Simulation summary

Crystal  Case  Theory  Remark  Result
thermal ALD of RuAl on Al-terminated RuAl(100) from [RuCl2(CO)3]2, then Al(CH3)2Cl, then H2  doses: 10 Pa for 2 s then 100 Pa for 10 s then 100 Pa for 10 s, with 5 s purges  a mean-field microkinetic model on RPBE//rev-vdW-DF2 (worse than guessing on published processes)  this model missed its lab check; growth from the precursor alone may be false; the model has no sink for the precursor's carbon, so any that stays limits growth; saturation is unsure, as dense layers rebuild the surface; no growth of RuAl, with solid C favoured; that may be false, as this functional puts deposition too far uphill  net Al atom uptake per ALD cycle at 100 °C 0.00 atoms/nm²; net Ru atom uptake per ALD cycle at 100 °C 0.00 atoms/nm²; net Al atom uptake per ALD cycle at 200 °C 0.00 atoms/nm²; net Ru atom uptake per ALD cycle at 200 °C 0.00 atoms/nm²
thermal ALD TiAl film deposited on the Al-terminated (110) face of gamma-TiAl by pulsing Ti(N(CH3)2)4 first, Al(CH3)2Cl second and H2 third  doses: 10 Pa for 2 s then 100 Pa for 10 s then 100 Pa for 10 s, with 5 s purges  a mean-field microkinetic model on r2SCAN+rVV10//rev-vdW-DF2 (worse than guessing on published processes)  this model missed its lab check; the model has no sink for the precursor's carbon, so any that stays limits growth; saturation is unsure, as dense layers rebuild the surface; the slab's lower magnetic state isn't used; the cycles deposit an excess of the co-reactant's metal, with solid AlN favoured; the co-reactant alone keeps depositing its own metal  net Al atom uptake per ALD cycle at 400 °C 94 atoms/nm²; net Ti atom uptake per ALD cycle at 400 °C 0.00 atoms/nm²
thermal ALD process for Al3Ti with TiF4 as the first precursor and Al(CH3)3 as the second reactant on Al-terminated Al3Ti(110)  doses: 10 Pa for 2 s then 100 Pa for 10 s, with 5 s purges  a mean-field microkinetic model on RPBE//rev-vdW-DF2 (worse than guessing on published processes)  this model missed its lab check; saturation is unsure, as dense layers rebuild the surface; no growth of Al3Ti; that may be false, as this functional puts deposition too far uphill; not yet steady  net Al atom uptake per ALD cycle at 100 °C 0.00 atoms/nm²; net Ti atom uptake per ALD cycle at 100 °C 0.00 atoms/nm²